crystal, space group, system, theory, result
GaN, -, Nb-on-Ga substitution, r²SCAN, Bader charge of the Nb atom (defect charge +2) 2.41 e; Bader charge of the Nb atom (defect charge +1) 2.10 e; Bader charge of the Nb atom (defect charge 0) 1.74 e
hexagonal La2O3, "P-3m1, #164", Nb-on-La substitution, r²SCAN, Bader charge of the Nb atom (defect charge +2) 2.77 e; Bader charge of the Nb atom (defect charge +1) 2.38 e; Bader charge of the Nb atom (defect charge -1) 1.51 e; Bader charge of the Nb atom (defect charge -2) 1.37 e